Simulation summary

r2SCAN+rVV10 predicts that the etch step (*C)2(*CF)CF + F(g) → (*C)2CF2 + *CF• (F• breaking the C-C dimer bond) on diamond(100)-(2×1) surface whose dimer atoms each carry one F (1.01 nm² surface cell) has a Bader charge of the reacting F atom at the transition state of -0.44 e.